Calculated properties

formula & symmetry & system & method & result \\
\hline
tetragonal ordered Sn$_{0.5}$Ge$_{0.5}$N & I$\bar{4}$2d & at 3 GPa & LDA & electronic DOS in a window of about ±0.2 eV centered on the Fermi energy 0.023 states/eV per atom \\
orthorhombic NiRu$_{2}$ & Immm & - & LDA & electronic DOS in a window of about ±0.2 eV centered on the Fermi energy 0.927 states/eV per atom; average v$_{F}$ 3.943 10⁵ m/s \\